First-principles data

We ran LDA on orthorhombic CoSi3Zr in Cmmm (remark: doubtful: it includes the strain energy of another functional's geometry) and found that its ΔHf is -0.76 eV/atom.